zircon-type EuVO$_{4}$ by PBE0 => volume per atom 13.9 A^3/atom